First-principles data

[PBEsol] Ge1 Ni1 Pd1 (No. 129), r2SCAN-relaxed structure: product ρλ of resistivity and mean free path (constant mean free path, along a) = 25.6 ×10⁻¹⁶ Ω m², product ρλ of resistivity and mean free path (constant mean free path, along c) = 31.0 ×10⁻¹⁶ Ω m², product ρλ of resistivity and mean free path (constant mean free path, from the conductivity's mean over directions) = 27.2 ×10⁻¹⁶ Ω m²